Computed values

| crystal | symmetry | system | method | remark | result | experiment |
|---|---|---|---|---|---|---|
| TiTaMoRh intermetallic | F-43m, no. 216 | (110) facet, 11.1 Å slab | optB88-vdW | - | density of states within about 0.2 eV of the Fermi level 0.666 states/eV per atom | - |
| half-Heusler TiNiGe | F-43m, no. 216 | - | r2SCAN | - | longitudinal speed of sound in a polycrystal 6.521 km/s; transverse speed of sound in a polycrystal 3.745 km/s; elastic Debye temperature 504.7 K | - |
| zirconium tin sulfide ZrSnS4 | - | neutral point defect V_Zr in a sheet, 36-atom cell, chemical potentials of the pure elements | PBEsol | - | formation energy 6.51 eV | - |
| Y4Pd3Cu intermetallic | Pmm2, no. 25 | neutral point defect Cu_Y (next to 2 Cu and 5 Pd), 32 atoms per supercell | r2SCAN | - | mean outward shift of the defect site's first shell of neighbours -0.123 Å; largest shift of a host atom 0.235 Å | - |
| L10 FePt | P4/mmm | - | PBEsol | - | lattice constant a 2.691 Å; lattice constant c 3.711 Å | a = 2.72, c = 3.72 Å (tetragonal, primitive tetragonal cell, X-ray powder diffraction) |
| Mg3Pt2Sn2 intermetallic | P63/mmc, no. 194 | point defect Cu_Mg (11-fold site), 1/18 substitution | r2SCAN | - | density of states within about 0.4 eV of the Fermi level 0.293 states/eV per atom | - |
| PdPt3Ge2 | Pmc21 | - | LDA | - | density of states within about 0.4 eV of the Fermi level 0.209 states/eV per atom | - |
| LiVF6 | C2/m | (100) surface, 11.3 Å film | HSE06 | - | calculated band gap 4.69 eV | - |
| WTaMoRu5 intermetallic | Cm, no. 8 | - | LDA | - | density of states within about 0.4 eV of the Fermi level 0.891 states/eV per atom | - |
| RuCuAl intermetallic | F-43m, no. 216 | - | PBEsol | - | lattice constant a 5.608 Å | - |
| In4NAs2Sb | R3m, no. 160 | neutral point defect Sb_In (next to 1 As and 3 N), 32-atom cell, chemical potentials of the pure elements | r2SCAN | - | formation energy 1.13 eV | - |
| RhPdIn2 intermetallic | P4/mmm, no. 123 | point defect Cd_In, 1/16 substitution | PBEsol+DMFT | - | largest lasting moment of a d shell in the paramagnet 0.093 μB; largest instantaneous moment of a d shell 1.140 μB | - |
| titanium indium nitride Ti2InN | R-3m, no. 166 | (11-20) facet, 7.7 Å slab | HSE06 | - | calculated band gap 0.00 eV | bulk Ti2InN (Cr2AlC type, P63/mmc): band gap 0 eV (a metal, no gap) |
| CsRbNa2S2 | P4mm | - | DD-r²SCANH | - | calculated widest gap near the Fermi level 4.626 eV; calculated gap between filled and empty levels 4.626 eV | - |
| MnCo2Ga3 intermetallic | P4/mmm, no. 123 | (110) facet, 3.9 Å slab | HSEsol | - | calculated band gap 0.00 eV | - |
| IrCo6Ni | P-6m2 | neutral Co vacancy (site 1 of 2), 24-atom cell | HSE06 | doubtful: the run may have ended in a false, metastable or unconverged electronic or spin state | density of states within about 0.4 eV of the Fermi level 0.308 states/eV per atom; spin polarisation near the Fermi level -29.48 %; net spin moment of the cell 39.18 μB; largest spin moment on one atom 2.204 μB | - |